First-principles data

Task: estimate the optB88-vdW//r²SCAN+rVV10 result for Mo(CO)6 adsorbed on a full inhibitor layer of CF3COOH (bound by CF3COOH + NH2* → C2O2F3* + NH3; 3.4 per nm²), less one molecule per cell, on a-Si<sub>3</sub>N<sub>4</sub> surface bearing 4.3 NH<sub>2</sub> groups and 4.3 NH groups per nm² (A = 1.16 nm² per cell) (remark: not checked against measurements; one patch of a glass that a learned potential made; the slab has a lower form).
Answer: non-dissociative adsorption energy (negative if bound) -0.84 eV

Q: What does rev-vdW-DF2//r²SCAN+rVV10 give for tricarbonyl(trimethylenemethane)ruthenium adsorbed on a full inhibitor layer of pyridine (bound by pyridine → C5H4N* + ½ H2; 4.5 per nm²) on clean TiN(100) (A = 1.78 nm² per cell) (remark: not checked against measurements; its electronic state is in doubt)?
A: The non-dissociative adsorption energy (negative if bound) is -0.33 eV.

Task: estimate the rev-vdW-DF2//r²SCAN+rVV10 result for tetrakis(dimethylamido)hafnium adsorbed on a full inhibitor layer of ethanethiol (bound by EtSH → C2H5S* + ½ H2; 6.1 per nm²), less one molecule per cell, on clean (110) facet of W (A = 1.48 nm² per cell) (remark: not checked against measurements).
Answer: non-dissociative adsorption energy (negative if bound) -0.47 eV

Task: estimate the optB88-vdW//r²SCAN+rVV10 result for bis(cyclopentadienyl)ruthenium adsorbed on amorphous SiO<sub>2</sub> surface with an OH density of 4.1 nm⁻² (A = 1.45 nm² per cell) (remark: not checked against measurements; one patch of a glass that a learned potential made; the slab has a lower form).
Answer: non-dissociative adsorption energy (negative if bound) -1.16 eV

Q: What does ωB97M-V//r²SCAN+rVV10 give for bis(ethylcyclopentadienyl)ruthenium adsorbed on amorphous Ta<sub>2</sub>O<sub>5</sub> surface with an OH density of 4.7 nm⁻² (A = 1.27 nm² per cell) (remark: not checked against measurements; one patch of a glass that a learned potential made; the slab has a lower form)?
A: The non-dissociative adsorption energy (negative if bound) is -1.48 eV.

Q: What does optB88-vdW//r²SCAN+rVV10 give for benzenethiol adsorbed on amorphous Al<sub>2</sub>O<sub>3</sub> surface with an OH density of 7.2 nm⁻² (A = 1.11 nm² per cell) (remark: not checked against measurements; one patch of a glass that a learned potential made; the slab has a lower form)?
A: The non-dissociative adsorption energy (negative if bound) is -1.18 eV.

Task: estimate the rev-vdW-DF2//r²SCAN+rVV10 result for bis(ethylcyclopentadienyl)ruthenium adsorbed on a full inhibitor layer of ethanol (bound by EtOH + OH* → C2H5O* + H2O; 5.9 per nm²) on amorphous HfO<sub>2</sub> surface with an OH density of 6.7 nm⁻² (A = 1.19 nm² per cell) (remark: not checked against measurements; one patch of a glass that a learned potential made).
Answer: non-dissociative adsorption energy (negative if bound) -0.71 eV

Q: What does rev-vdW-DF2//r²SCAN+rVV10 give for isopropoxodimethylaluminium adsorbed on a full inhibitor layer of (dimethylamino)trimethylsilane (bound by SiMe3(NMe2) → SiC5H14N* + ½ H2; 1.9 per nm²) on clean (0001) facet of Ru (A = 1.57 nm² per cell) (remark: not checked against measurements; the inhibitors move aside, over an unknown barrier)?
A: The non-dissociative adsorption energy (negative if bound) is -0.83 eV.